First-principles data

## free-standing (110) slab of monoclinic (P21/c) ZrO2 with 8 cation layers, Cl substituted for O at 2 Cl per O, 1 O replaced per 39 Å² on each face
r2SCAN+rVV10 results
remark: not checked against measurements
in-plane surface stress τ in the direction of the 5.29 Å cell vector (positive in tension): -1.15 N/m
τ⊥ (surface stress normal to the 5.29 Å cell edge, tension positive): 0.24 N/m
absolute off-diagonal component of the surface stress tensor, with one axis along the 5.29 Å cell edge: 0.11 N/m